Simulation summary

r2SCAN meta-GGA run on LaGa2/CdS(0001) interface finished: energy per unit interface area = -1.63 J m-2
r2SCAN meta-GGA run on SrGe/BP(001) interface finished: energy per unit interface area = 0.05 J m-2
r2SCAN meta-GGA run on Gd5Si3 on 6H-SiC(000-1) finished: energy per unit interface area = 1.48 J m-2
r2SCAN meta-GGA run on Zr6FeAl2/6H-SiC(000-1) interface finished: energy per unit interface area = 1.50 J m-2
r2SCAN meta-GGA run on LaGa2/6H-SiC(000-1) interface finished: energy per unit interface area = 1.85 J m-2
r2SCAN meta-GGA run on Ru2Si/Si(111) interface, with Se segregation finished: energy per unit interface area = 0.13 J m-2
r2SCAN meta-GGA run on ScRh3/AlN(000-1) interface finished: energy per unit interface area = 1.65 J m-2
r2SCAN meta-GGA run on MgAu/AlN(10-10) interface finished: energy per unit interface area = 1.81 J m-2
r2SCAN meta-GGA run on ZrSi2 on Si(110), with segregated Pt finished: energy per unit interface area = 0.60 J m-2
r2SCAN meta-GGA run on Au2Bi/4H-SiC(0001) interface finished: energy per unit interface area = 1.06 J m-2
r2SCAN meta-GGA run on IrSn2/InAlP2(110) interface finished: energy per unit interface area = 0.88 J m-2
r2SCAN meta-GGA run on Lu3Si5/Si(110) interface, with S segregation finished: energy per unit interface area = 0.17 J m-2
r2SCAN meta-GGA run on YGa2 on 4H-SiC(000-1) finished: energy per unit interface area = 1.70 J m-2
r2SCAN meta-GGA run on Zn/GaAs(110) interface finished: energy per unit interface area = 0.69 J m-2
r2SCAN meta-GGA run on Ni3B/Ge(100) interface finished: energy per unit interface area = 0.66 J m-2
r2SCAN meta-GGA run on Ti3Pt5 on ZnTe(001) finished: energy per unit interface area = 1.08 J m-2
r2SCAN meta-GGA run on RhSn2/3C-SiC(110) interface finished: energy per unit interface area = 1.90 J m-2
r2SCAN meta-GGA run on PtSi/Si(100) interface, with F segregation finished: energy per unit interface area = 0.01 J m-2
r2SCAN meta-GGA run on TiB2 on SiGe(001) finished: energy per unit interface area = 2.34 J m-2
r2SCAN meta-GGA run on ScSi/InAs(100) interface finished: energy per unit interface area = -0.77 J m-2
r2SCAN meta-GGA run on VPd2/AlN(000-1) interface finished: energy per unit interface area = 2.07 J m-2
r2SCAN meta-GGA run on ScIr/InP(100) interface finished: energy per unit interface area = 0.25 J m-2
r2SCAN meta-GGA run on PtSi/Si(100) interface, with B segregation finished: energy per unit interface area = 0.93 J m-2
r2SCAN meta-GGA run on Y5Ge3 on AlAs(001) finished: energy per unit interface area = -0.15 J m-2
r2SCAN meta-GGA run on YH2 on ZnS(001) finished: energy per unit interface area = -1.03 J m-2
r2SCAN meta-GGA run on HfC on CdSe(0001) finished: energy per unit interface area = -0.41 J m-2
r2SCAN meta-GGA run on ZrN/InP(110) interface finished: energy per unit interface area = 1.49 J m-2
r2SCAN meta-GGA run on Y2In/GaN(000-1) interface finished: energy per unit interface area = -0.46 J m-2
r2SCAN meta-GGA run on VGe2/6H-SiC(000-1) interface finished: energy per unit interface area = 2.10 J m-2
r2SCAN meta-GGA run on HfIr3 on 6H-SiC(000-1) finished: energy per unit interface area = 1.32 J m-2
r2SCAN meta-GGA run on Ho on BeTe(110) finished: energy per unit interface area = -2.17 J m-2
r2SCAN meta-GGA run on Nb3Ga2/In2AsP(001) interface finished: energy per unit interface area = 0.32 J m-2